{"formula": "CrMnIr4", "sg": "Pmmn", "xc": "DFT (PBEsol)", "remark": "the magnetic order is undecided", "net spin moment [μ_B/atom]": 0.1}
{"formula": "Co2FeRuS5", "sg": "I-4", "xc": "r²SCAN+rVV10", "remark": "the magnetic order is undecided", "net spin moment [μ_B/atom]": 0.1}
{"formula": "NaRu3P4", "sg": "P-6m2", "case": "no spin", "xc": "r²SCAN+rVV10", "volume per atom [A^3/atom]": 15}
{"formula": "CmSI", "sg": "R-3m, #166", "xc": "r²SCAN+rVV10", "maximum on-site magnetic moment [Bohr magnetons]": 6.68, "μ_0M_s [T]": 0.00, "min(E_non-FM) − EFM [meV per magnetic atom]": -5}
{"formula": "MgGe(BO3)2", "sg": "R-3, #148", "xc": "HSE06 hybrid DFT", "computed bandgap [eV]": 6.6}
{"formula": "Ag2PdAl", "sg": "P2/m, #10", "xc": "r2SCAN meta-GGA", "formation energy per atom [eV per atom]": -0.4}
{"formula": "Li3Hg3InSb4", "sg": "P-43m, #215", "xc": "r²SCAN+rVV10", "formation energy per atom [eV per atom]": -0.3}
{"formula": "Na2SnOsO6", "sg": "R3, #146", "xc": "HSE06 hybrid DFT", "computed bandgap [eV]": 1.8}